{"compound": "α-cristobalite SiO₂(101) slab bearing 4.9 single silanols (≡Si-OH) per square nanometer of surface", "system": "band of the symmetric C-H stretch of CH3 bonded to Si (2 modes per cell) at the reacting site after the step O-H* + SiMe3(NEt2) → O-SiMe2(NEt2)* + CH4, slab model with a cell area of 1.6 nm²", "method": "r²SCAN+rVV10", "remark": "such values missed their lab check in r2SCAN+rVV10; the product may have lower forms", "harmonic wavenumber of the band's lowest mode [cm-1]": 3015, "harmonic wavenumber of the band's highest mode [cm-1]": 3020}